Crystal	Symmetry	Functional	Result
Ti₄SnC₂Sb	P6̄m2, No. 187	r2SCAN	resistivity times mean free path along worst axis 34.3 ×10⁻¹⁶ Ω m²
V3O4F2	Pc	r2SCAN+U	magnetisation 0.61 T